Formula & Symmetry & System & Functional & Remark & Result \\
\hline
DySnSbO6 & P312 & - & DFT-HSE06 & - & cell volume per atom 13 Å³ per atom \\
triclinic VHgO3 & P-1 & - & r²SCAN+rVV10 & - & incompressibility 52 GPa \\
orthorhombic SnTi2CaO6 (011) & Pmc2_1 & - & r²SCAN+rVV10 & - & specific surface energy 1.0 J m-2 \\
orthorhombic BaNiF4 (barium nickel fluoride) & Cmc2_1 & - & r²SCAN+U & - & formation enthalpy -3.3 eV/atom \\
monoclinic MoLi5O5 (11-1) & C2/m & - & DFT-r2SCAN & may be polar & specific surface energy 0.9 J m-2 \\
orthorhombic VYbO3 & Pnma & - & DFT-HSE06 & - & theoretical direct band gap 1.42 eV \\
hexagonal ErPm3 & P6_3/mmc & - & DFT-r2SCAN & - & cell volume per atom 34 Å³ per atom \\
rhombohedral Zr2AsTe & R3m & - & DFT-r2SCAN & - & net magnetic moment μ 0.0 Bohr magnetons per atom \\
orthorhombic GaPdBa & Pnma & - & DFT-r2SCAN & - & photon-energy span of the hyperbolic band 0.00 eV; CIELAB chroma 4; lightness index L* 80; a* value -2; CIELAB yellow-blue coordinate b* 4; smallest principal plasma frequency ħω_p 2.31 eV \\
LuCu4Al8 & I4/mmm & - & DFT-r2SCAN & - & formation enthalpy -0.3 eV/atom \\
AgCd2AlO4 & I-42m & - & DFT-r2SCAN & - & formation enthalpy -1.6 eV/atom \\
cubic IrRhGd2 & Fm-3m & - & DFT-r2SCAN & - & maximum magnetic moment on an individual atom 7.09 μ_B; spontaneous magnetization 1.97 T; magnitude of the spin polarisation of the Fermi-level density of states 46 %; ferromagnetic stabilization energy relative to the lowest competing magnetic order 21 meV per magnetic atom \\
KBrO4 & I41/a & - & DFT-HSE06 & - & theoretical E_gap 5.8 eV \\
Mg4ZnSe5 & R3m & - & Boltzmann equation in r²SCAN & - & relative coherence contribution to the lattice thermal conductivity at 300 K (BTE, r2SCAN) 0.92 %; anisotropy factor κ_lat(max)/κ_lat(min) at T = 300 K from the BTE with the r2SCAN meta-GGA 1.41; smallest principal value of the lattice thermal conductivity tensor at 300 K from the Boltzmann transport equation with r²SCAN 11.01 W/m-K; mean relative phonon linewidth at 300 K (BTE, r2SCAN) 0.81 %; average κL (r2SCAN, 300 K) 14.0 W/m-K \\
cubic TiRb2TeO6 & Fm-3m & - & DFT-r2SCAN & - & theoretical density 5.89 g/cc; decomposition energy (negative if stable) 123 meV/atom; cohesive energy per atom 4.51 eV/atom \\
HfCr2 & Fd-3m & - & DFT-r2SCAN & - & elastic shear modulus 68 GPa; Young modulus 150 GPa \\
trigonal SrCl2·6H2O (01-11) & P321 & - & r²SCAN+rVV10 & - & specific surface energy 0.3 J m-2 \\
tetragonal MnMgTe2 & P-4m2 & - & r²SCANh & - & cell volume per atom 33 Å³ per atom \\
hexagonal InY2N & P6_3/mmc & - & G0W0@r²SCAN & - & hot-electron lifetime at 2 eV (G0W0) 4.4 fs; inelastic mean free path of electrons at 2 eV from one-shot GW 2.5 nm; inelastic mean free path of electrons at 5 eV from one-shot GW 0.6 nm; G0W0 hole lifetime at 2 eV 2.5 fs; hole IMFP at 2 eV (G0W0) 1.3 nm \\
orthorhombic Hf2B3 & Cmcm & - & the bands' velocities (r²SCAN, with PBEsol's spin-orbit correction) & - & plasma frequency ωp (r²SCAN, with any spin-orbit correction) 4.21 eV \\
In3AsP2 & Imm2 & (100) surface & DFT-r2SCAN & - & specific surface energy 0.7 J m-2 \\
monoclinic lithium stannate (001) & C2/c & - & DFT-r2SCAN & - & E_vac − E_VBM 4.9 eV \\
orthorhombic SrIn2S4 (strontium indium sulfide) & Fddd & (010) surface & DFT-r2SCAN & - & specific surface energy 0.5 J m-2 \\
SrCu4P3 & P4/mmm & - & r²SCAN with the coupling to phonons & - & r2SCAN electronic specific heat coefficient γ, including any spin-orbit correction 6.67 mJ/(mol K²) \\